The (01-13) face of sodium yttrium sulfide NaY2S3 (P-3m1) was studied in r²SCAN, where its E_surf equals 0.61 J/m².
Within r²SCAN, the (101) face of Sc-Ag-Hg compound ScAg3Hg2 (C2/m) is found to have a WF of 3.92 eV.